1. dried amorphous SiO2, with strained, exposed Si and 1.4 free OH per nm², C atom (bonded to H, 2 C and Mg; C-C 1.37 to 1.48 Å, C-Mg 2.34 Å) of intact adsorbed MgCp2, coverage 0.69 per nm²: r2SCAN ΔSCF on r2SCAN+rVV10 geometries (remark: its lab check passed, but had no case like this; one small patch, and a learned potential made the glass; the surface is metastable, as it has a lower form; partly dissociated, with a bond stretched by over 18%; at best metastable, as a reacted form is lower; less sure, as electrons probably drifted into a level that the hole pulls down) C 1s binding energy (referenced to the vacuum level of the adsorbate-free surface, calibrated to one measured line) 290.77 eV
2. amorphous HfO$_2$ with a surface fluorine density of 6.7 nm⁻², C atom (bonded to 2 O and C) of intact adsorbed acetic acid, coverage 0.84 per nm²: HSE06 ΔSCF on r2SCAN+rVV10 geometries (remark: its lab check passed, but had no case like this; one small patch, and a learned potential made the glass; the surface is metastable, as it has a lower form; at best metastable, as a reacted form is lower; a bond of the surface opens; less sure, as electrons probably drifted into a level that the hole pulls down) C 1s binding energy (referenced to the vacuum level of the adsorbate-free surface, calibrated to one measured line) 295.77 eV